- Mn2O3 [Pbca]: r2SCAN+U magnetic moment per atom 1.60 Bohr magnetons per atom
- Nb₄Se₁₀W [R3m]: r2SCAN+rVV10 magnetic moment per atom 0.23 Bohr magnetons per atom
- CaLa₂Ni₂Pt₇ [R3̄m]: DFT (r2SCAN) magnetic moment per atom 0.00 Bohr magnetons per atom
- Li₅NiO₈Si₂ [C2]: r2SCAN+U magnetic moment per atom 0.19 Bohr magnetons per atom
- Ni4CuGa [C2/m]: DFT (r2SCAN) magnetic moment per atom 0.00 Bohr magnetons per atom
- InScZr [P6₃/mmc]: DFT (r2SCAN) magnetic moment per atom 0.00 Bohr magnetons per atom
- CoCs₄O₅Rb₂Zn [Cm]: r2SCAN+U magnetic moment per atom 0.00 Bohr magnetons per atom
- AcCuO₄Sr [Cmcm]: DFT (r2SCAN) magnetic moment per atom 0.00 Bohr magnetons per atom